Calculated properties

Within DFT-HSE06, perovskite SrTaO2N [I4/mcm] is found to have a calculated bandgap of 2.03 eV. As measured, it has an optical gap of 2.1 eV (perovskite, powder, 298 K, diffuse reflectance onset).